Calculated properties

tetragonal SnZnRb$_2$Te$_4$ [No. 121]; sX-LDA; electron effective mass: 0.36 m_e
monoclinic C$_{20}$H$_{12}$Cl$_2$N$_4$O$_4$ [No. 9]; LDA (remark: doubtful); electron effective mass: 7.44 m_e
cubic potassium hexabromostannate(IV) [No. 225], cell parameters taken from K$_2$SnCl$_6$; LDA; electron effective mass: 0.18 m_e
rock-salt NaCl, under biaxial strain of +0.75% in the (110) plane; r²SCAN; electron effective mass: 0.41 m_e
orthorhombic Cd$_3$BeTeS$_3$ [No. 38]; BEEF-vdW; electron effective mass: 0.15 m_e
Li3LuAs2 [P-3m1]; HSE12; electron effective mass: 0.32 m_e
rhombohedral AgCs$_5$As$_2$ [No. 166]; LMBJ; electron effective mass: 0.51 m_e
cubic NiSr$_3$O$_4$ [No. 221]; r²SCAN+rVV10 (remark: not the ground state; doubtful); electron effective mass: 1.27 m_e